gas-phase insertion reaction of SiF<sub>2</sub> with VOCl<sub>3</sub> giving VO(SiClF<sub>2</sub>)Cl<sub>2</sub> / transition-state theory with Eckart tunneling on PBE0-D3(BJ)//ωB97X-D3(BJ) (remark: the same calculation in ωB97M-V missed its lab check on rates; may be far slower at low pressure) / base-10 logarithm of the limiting high-pressure rate constant k<sub>∞</sub> in cm³ molecule⁻¹ s⁻¹ at 100 °C -14.5 / base-10 logarithm of the limiting high-pressure rate constant k<sub>∞</sub> in cm³ molecule⁻¹ s⁻¹ at 200 °C -14.4 / base-10 logarithm of the limiting high-pressure rate constant k<sub>∞</sub> in cm³ molecule⁻¹ s⁻¹ at 300 °C -14.4 / base-10 logarithm of the limiting high-pressure rate constant k<sub>∞</sub> in cm³ molecule⁻¹ s⁻¹ at 400 °C -14.3
the gas-phase dissociative ionization e⁻ + ScH(NEtMe)2 → ScH(NEtMe) + NEtMe⁺ (rearranged) + 2 e⁻ / B2GP-PLYP-D3(BJ)//ωB97X-D3(BJ) (remark: not checked against measurements) / thermochemical threshold E<sub>th</sub>(0 K) 9.09 eV
monoclinic HfO<sub>2</sub>, C<sub>O</sub>–La<sub>Hf</sub> complex, charge -2, spin 1/2, on the O site with 4 Hf at a mean 2.20 Å, about C1 symmetry, nucleus: Hf with 6 O at 2.05 to 2.34 Å and 1 C at 2.15 Å, 2.15 Å from the atom with the most spin / PBEsol on HSE06 geometries (remark: the isotropic part lacks core polarization) / ¹⁷⁷Hf Fermi contact hyperfine interaction -13.6 MHz / dipolar ¹⁷⁷Hf hyperfine coupling constant T (A∥ = a<sub>iso</sub> + 2T) 1.98 MHz
bare (111)-oriented iridium surface, Cl atom (in a molecule with no bond to the surface; bonded to Si; one of 6 alike) of intact adsorbed Si2Cl6, coverage 0.98 per nm² / r2SCAN on r2SCAN+rVV10 geometries (remark: at best metastable, as a reacted form is lower) / net Bader charge of the chlorine atom in the ground state -0.73 e / Bader charge of Cl with the core hole (hole charge included) -0.04 e / Bader electrons gained by the adsorbate upon core-hole creation (overestimates the charge transfer) 0.35 / spread of the Cl 2p3/2 initial-state shifts across like atoms (highest minus lowest) 0.19 eV
SiO<sub>2</sub>(101) (α-cristobalite, 4.9 single silanols/nm²), band of the rock of CH3 bonded to C (mixed with the C-C stretch of CH3 bonded to C; the 3rd highest in wavenumber of 5 such; 4 modes per cell) at the reacting site after the step O-SiMe3* + [AlMe2(OiPr)]2 → O-Al2Me3(OiPr)2* + SiMe4 (earlier: SiMe3(NMe2) binds at O-H and loses NMe2 as HNMe2), 1.6 nm² cell / PBEsol (remark: not checked against measurements; the product may have lower forms; rough, from few k-points) / infrared band strength per cell, summed over the two in-plane axes 22 km/mol
the reaction Hf(NH3)F4* → HfF4* + NH3* on Hf/N-terminated HfN(100) / harmonic transition-state theory on RPBE//rev-vdW-DF2 / log10 of the rate constant of the forward reaction in s⁻¹ at 200 °C 4.1 / log10 of the rate constant of the forward reaction in s⁻¹ at 300 °C 5.7 / log10 of the rate constant of the forward reaction in s⁻¹ at 400 °C 6.8 / 300 °C reverse rate constant per site at unit coverages, log10(k/s⁻¹) 6.6
α-AlF<sub>3</sub>(01-12) carrying one AlF<sub>3</sub> adspecies, reaction Al* + en(g) → Al(en)* (en = ethylenediamine) at the added Al atom (originally bonded to 5 F), 1.92 nm² cell / RPBE//r2SCAN+rVV10 (remark: not checked against measurements) / ΔE<sub>rxn</sub> for the ligand-uptake step -2.19 eV
wurtzite Al<sub>0.75</sub>Sc<sub>0.25</sub>N alloyed with Mg and Si at 2.08% and 2.08% of the cation sites, respectively, stress-free, one quasi-random Al34Sc12SiMgN48 cell, uniform polarization reversal through the layered hexagonal structure / r2SCAN+rVV10 / volume per cation at the transition state 21.41 Å3 / c/a at the transition state 1.294 / calculated bandgap (at the transition state) 2.37 eV